DFT results

Pm3CeCs4S8 (R-3m, No. 166); r2SCAN+rVV10 shifted to the HSE06 gap (remark: 4f levels left out); theoretical energy difference ΔE (absorption onset minus band gap) 2.26 eV; direct absorption onset at α = 10 μm⁻¹ 5.14 eV; direct optical absorption coefficient α at λ = 589 nm 0.00 per μm; photovoltaic efficiency limit of a 0.5 μm film from direct optical transitions 2.9 %